DFT results

- MnTcO3 [Pnma, #62]: r2SCAN+U density 6.21 g/cm³, energy above competing phases 11 meV/atom
- TiN2O6 [P-1, #2]: r2SCAN+U+rVV10 density 2.34 g/cm³, energy above competing phases 39 meV/atom
- IrSF [Pnma]: r2SCAN+rVV10 density 8.91 g/cm³, energy above competing phases 60 meV/atom, cohesive energy 4.80 eV/atom
- BaYGaTe4 [Pnma, #62]: r²SCAN density 4.94 g/cm³, cohesive energy 3.90 eV/atom